Calculated properties

According to PBE, H–Si(O)(O)–O–Si–OH dimers at +0.5% strain has a strain plus steric repulsion energy of 0.20 eV per dimer and an ionisation potential of 4.50 eV.
At the r2SCAN level, NaLiO2 (P63/mmc) shows a ΔHf of -1.39 eV per atom.
According to r2SCAN, tetragonal ScOs4Al8 (I4/mmm) has a ΔHf of -0.58 eV per atom.
At the r2SCAN level, CsMgF3 (Pm-3m) shows a volume of 14.8 Å3/atom.
According to PBEsol, the GaIn3P4/Si heterojunction with cation–Si interface bonds and +0% strain in the Si has a barrier strain magnitude of 5.79 %.
At the r2SCAN level, a He interstitial in tetragonal YCu4Al8 (I4/mmm) shows an E_bind (single He interstitial) of -3.05 eV, a volume occupied by a single inserted He atom of 11.5 Å3 and a change in total magnetic moment of the cell on adding one He atom of 0.00 μB.
According to our DFT code (PBEsol), SiC: 4H-SiC with 2 C and 3 O added, in charge state −1, structure 308a7c has a net change in energy since the start of 2.06 eV.
At the VASP (PBE, rigid bands) level, H|Si1Ge1|Br at −1.5% strain with 25×10¹² electrons per cm² shows a Vg of 3.24 V and a capacitance-equivalent thickness t_CET of 1.65 nm.
At the a search for surface states (r2SCAN+rVV10) level, rhombohedral Tl3AsS3 (R3m) shows a computed portion of the bandgap spanned by surface states of 0.00 eV, a computed energy by which filled surface states extend into the bandgap of 0.00 eV and a computed extent of unoccupied surface states into the band gap of 0.00 eV.
According to r2SCAN, Si: silicon with 2 Al and 1 As added, and 1 Si removed, in charge state +2, structure 4e5c76 has a net change in energy since the start of -0.87 eV.
At the PBEsol barriers and modes in the five-frequency model level, Sb impurity in Cu at 300 °C and +0.4 GPa (remark: positive pressure is hydrostatic tension) shows a log₁₀ D_solute (cm²/s) of -16.95.
At the r2SCAN level, orthorhombic Tl2Zn3S4 (Ibam) shows a volume of 23.0 Å3/atom.